First-principles data

r2SCAN run on tetragonal ZrPt₈ [I4/mmm] finished: bulk modulus = 254 GPa
r2SCAN+rVV10 run on orthorhombic MnTl₂FCl₃ [Immm] (remark: not the ground state) finished: magnetic moment = 0.71 μB/atom
r2SCAN+D3(BJ) run on triclinic C₁₈H₁₂F₄ [P1̄] (remark: doubtful) finished: hole mass (harmonic mean over directions) = 0.585 m_e
MACE-MPA-0 (machine-learned potential) run on Ti2Ru [P-3m1] finished: shear modulus (Hill average) = 56.45 GPa, Young's modulus (Hill average) = 152.7 GPa, elastic constant C11 = 246.0 GPa, elastic constant C12 = 134.6 GPa, elastic constant C13 = 147.5 GPa, elastic constant C33 = 207.6 GPa
N12 run on tetragonal CoRhCaP₂ [I4̄m2], (100) plane strained biaxially by +0.75% finished: magnetic moment = 0.12 μB/atom
PBEsol run on tetragonal Ir₂Ru₄Ti₃Hf₃ [P4/mmm] finished: formation energy = -0.74 eV/atom
HSE06 run on monoclinic ZrPt₂TeSe₅ [Cm] (remark: doubtful: it relaxed to a cell whose proportions differ from the given one's by over 8%) finished: electron effective mass = 0.52 m_e
QSGW run on cubic Na₂CsAs [Fm3̄m] finished: calculated band gap = 2.12 eV